[AM05] NiSn8 (space group P-62m): electronic DOS in a window of about ±0.2 eV centered on the Fermi energy = 0.432 states/eV per atom
[MS2] CuNbSe3 (space group R-3): electronic DOS in a window of about ±0.2 eV centered on the Fermi energy = 0.340 states/eV per atom
[DFT-LDA] Mn2IrCo2PdGa2 (space group P-4m2), at 4 GPa: electronic DOS in a window of about ±0.2 eV centered on the Fermi energy = 0.469 states/eV per atom, DOS spin polarization near EF = 37.69 %, largest local magnetic moment (spin contribution) = 3.103 μB
[DFT-LDA] ZrNi2Ge (space group P63/mmc), +2.4% biaxial strain in the (0001) plane: electronic DOS in a window of about ±0.2 eV centered on the Fermi energy = 0.663 states/eV per atom
[GGA-PBEsol] θ-Al2Cu (space group I4/mcm), -2.4% biaxial strain in the (100) plane: electronic DOS in a window of about ±0.2 eV centered on the Fermi energy = 0.330 states/eV per atom, ⟨σ∥⟩ (tension positive) = -5.474 GPa
[GGA-PBEsol] TiVGe4 (space group F222), +2.4% biaxial strain in the (001) plane, other dimensions held: electronic DOS in a window of about ±0.2 eV centered on the Fermi energy = 0.485 states/eV per atom, elastic strain energy = 13.83 meV per atom, ⟨σ∥⟩ (tension positive) = 5.974 GPa
[DFT-LDA] Mn2Hf2CSi2 (space group I4/mmm): electronic DOS in a window of about ±0.2 eV centered on the Fermi energy = 0.687 states/eV per atom, DOS spin polarization near EF = -23.90 %, largest local magnetic moment (spin contribution) = 0.743 μB
[GGA-PBEsol] LaRuFeSi2 (space group I-4m2): electronic DOS in a window of about ±0.2 eV centered on the Fermi energy = 0.589 states/eV per atom, Hill shear modulus = 74.56 GPa, VRH-averaged elastic modulus E = 188.1 GPa, C11 = 238.0 GPa, C12 = 117.5 GPa, C13 = 82.96 GPa
[GGA-PBEsol] Mg6MnAs2 (space group P-62m): electronic DOS in a window of about ±0.2 eV centered on the Fermi energy = 0.601 states/eV per atom, DOS spin polarization near EF = -50.04 %, largest local magnetic moment (spin contribution) = 3.399 μB, magnetocrystalline anisotropy energy E_MCA (positive favors an easy axis) = 0.003 meV per atom, MAE per unit volume (positive for easy-axis anisotropy) = 0.026 MJ/m³, local orbital moment on the most magnetic species = 0.033 μB
[GGA-PBEsol] Ti4Ir2Co (space group R-3m): electronic DOS in a window of about ±0.2 eV centered on the Fermi energy = 0.876 states/eV per atom, DOS spin polarization near EF = 22.05 %, largest local magnetic moment (spin contribution) = 0.456 μB
[optB88-vdW] MoIrNi (space group P21/m), -1.5% biaxial strain in the (001) plane: electronic DOS in a window of about ±0.2 eV centered on the Fermi energy = 0.739 states/eV per atom
[GGA-PBEsol] Sc4PtPd2Zn (space group R-3m): electronic DOS in a window of about ±0.2 eV centered on the Fermi energy = 0.766 states/eV per atom, Hill shear modulus = 34.31 GPa, VRH-averaged elastic modulus E = 93.83 GPa, C11 = 175.4 GPa, C12 = 94.51 GPa, C13 = 84.44 GPa
[GGA-PBEsol] NiAu2InBi (space group P3m1), on the lattice of PdAu2InBi: electronic DOS in a window of about ±0.2 eV centered on the Fermi energy = 0.581 states/eV per atom
[HISS] LiSc4Ir2 (space group R-3m) (remark: doubtful: it relaxed to a cell whose proportions differ from the given one's by over 8%): electronic DOS in a window of about ±0.2 eV centered on the Fermi energy = 0.579 states/eV per atom
[DFT-LDA] MgHg3S2Se2 (space group R-3m): electronic DOS in a window of about ±0.2 eV centered on the Fermi energy = 0.423 states/eV per atom
[OFR2] YMgAl4 (space group F-43m), on the lattice of CaMgAl4: electronic DOS in a window of about ±0.2 eV centered on the Fermi energy = 0.674 states/eV per atom